Compound, Symmetry, Functional, Remark, Volume per atom [Å³ per atom]
monoclinic barium hafnium hydride (BaHfH₆), C2/m, LDA, -, 9
monoclinic ordered Hf₀.₅Zr₀.₅O₂, P2₁/c, PBE, -, 13
monoclinic intermetallic MnFe₂, C2/m, PBEsol, doubtful, 10
rhombohedral ordered CoGe₀.₂₅Si₀.₇₅, R3, GFN1-xTB (tight binding), -, 12